α-cristobalite SiO2(101) with a surface Cl concentration of 4.9 × 10¹⁴ atoms/cm², etch step (*O)3SiCl + HF(g) + NH3(g) → (*O)2SiClF + *OH + NH3(g) (HF breaking the Si-O back bond, with NH3 as the proton's relay), cell area 1.63 nm² by r2SCAN+rVV10 → vacuum-aligned HOMO level of the starting slab -8.57 eV, LUMO level of the slab before the etch step (E_vac = 0) -1.77 eV, E_HOMO of the reacted slab (E_vac = 0, any gas product removed) -8.40 eV, vacuum-referenced energy of the slab's lowest unoccupied state after reaction and desorption of any volatile product -1.76 eV
clean silicon (001) surface with the 2×1 reconstruction, reaction GeH3SiH3(g) → GeH2SiH3* + H* (dissociative adsorption) at neighbouring atoms of two dimers in one row (bare Si and bare Si), cell area 2.36 nm² by r2SCAN+rVV10 (remark: its k-points omit Γ, so the gap may be too wide) → vacuum-referenced highest occupied level of the unreacted slab -5.35 eV, vacuum-aligned lowest empty level of the slab before the surface reaction -4.77 eV
β-Si3N4(0001) terminated with 6.0 NH2 and 6.0 NH groups per nm², reaction N-Zr(NEtMe)3* + N2H4 → N-Zr(NEtMe)2(NHNH2)* + HNEtMe (co-reactant's ligand exchange; following N-H* + Zr(NEtMe)4 → N-Zr(NEtMe)3* + HNEtMe; the grafted Zr is bonded to one NH and one NH2 of the surface), cell area 1.50 nm² by r2SCAN+rVV10 → vacuum-referenced highest occupied level of the unreacted slab -4.26 eV, vacuum-aligned lowest empty level of the slab before the surface reaction -1.07 eV, outward dipole change Δμ per cell (TS − initial surface) 0.29 e Å
Ge(111) surface with each topmost Ge atom bonded to one H atom, etch step (*Ge)GeH2Cl + H2O(g) → *GeH + GeH2Cl(OH)(g) (H2O breaking the last Ge-Ge back bond), cell area 1.25 nm² by r2SCAN+rVV10 (remark: its k-points omit Γ, so the gap may be too wide) → vacuum-aligned HOMO level of the starting slab -4.93 eV, LUMO level of the slab before the etch step (E_vac = 0) -3.44 eV, E_HOMO of the reacted slab (E_vac = 0, any gas product removed) -4.69 eV
Si0.5Ge0.5(100)-2×1 with one H saturating the dangling bond of each dimer atom, etch step (*Ge)(*Si)(*SiH)Ge(OH) + H2O(g) + H2O(g) → (*Si)(*SiH)Ge(OH)2 + *GeH + H2O(g) (H2O breaking the Ge-Ge back bond, with a second H2O as the proton's relay), Ge bound before reaction to one O (1.81 Å), two Si (2.40 and 2.47 Å) and another Ge (2.45 Å), of which the 2.45 Å bond breaks, 1.22 nm² in-plane cell by r2SCAN+rVV10 (remark: its k-points omit Γ, so the gap may be too wide; one random arrangement of the alloy) → vacuum-aligned HOMO level of the starting slab -5.06 eV, LUMO level of the slab before the etch step (E_vac = 0) -3.41 eV, E_HOMO of the reacted slab (E_vac = 0, any gas product removed) -5.18 eV
bare m-HfO2(-111), reaction BCl3 → BCl2* + Cl* (dissociative adsorption), cell area 1.31 nm² by r2SCAN+rVV10 → vacuum-referenced highest occupied level of the unreacted slab -6.86 eV, vacuum-aligned lowest empty level of the slab before the surface reaction -2.34 eV, outward dipole change Δμ per cell (TS − initial surface) -0.43 e Å